Calculated properties

1. Na2Li2Zn15 in R-3m, (10-11) surface, another cut: r2SCAN surface energy per unit area 0.84 J/m^2
2. PbGa2O5 (lead gallium oxide) in C2/c, monoclinic: HSE06 calculated band-gap energy 2.39 eV